{"compound": "CrF3·2H2O", "space_group": "P2_1/c, No. 14", "method": "r²SCAN+U+rVV10 shifted to the HSE06 gap", "refractive index at 589 nm for light polarized at 37° to a": 1.51, "refractive index along the b axis at 589 nm": 1.56, "n (λ = 589 nm, E at 19° to c)": 1.57}